Simulation summary

Q: What does harmonic transition-state theory on optB88-vdW//rev-vdW-DF2 give for the reaction Al(CH3)2Cl* → Al(CH3)2* + Cl* on Mo(111) (remark: the same calculation in rev-vdW-DF2 missed its lab check on barriers)?
A: The log10 of the forward rate constant in s⁻¹ (200 °C) is 9.3, the log10 of the forward rate constant in s⁻¹ (300 °C) is 9.8, the log10 of the forward rate constant in s⁻¹ (400 °C) is 10.2, the log10 of the backward rate constant in s⁻¹ (300 °C, per site at unit coverages) is 8.8 and the log10 of the reaction probability per collision from the gas (300 °C) is 0.0.